At the r²SCAN+rVV10 level, Al-doped polar orthorhombic HfO$_2$ (Pca2₁) with Al on 6.25% of cation sites and charge-compensating vacancies on 1.56% of O sites ((001) epitaxial film, +1% biaxial strain, alloy modeled by one Hf$_{30}$Al$_2$O$_{63}$ SQS) shows a cell volume normalised by the number of cation sites of 33.32 Å3, a mean anion polar displacement (fluorite reference) of 0.230 Å and a mean in-plane stress (tensile positive) of 4.2 GPa.
According to r2SCAN meta-GGA, InGaZnO4 (R3m) with H on 6.25% of the O sites (3.1×10²¹ cm⁻³) (crystal with Ga and Zn in separate layers, periodic array of neutral dopants, site beside 1 Ga and 3 Zn, at the undoped r2SCAN lattice, no spin-orbit coupling) (remark: not checked against measurements) has a ratio of free-electron concentration to dopant concentration of 1.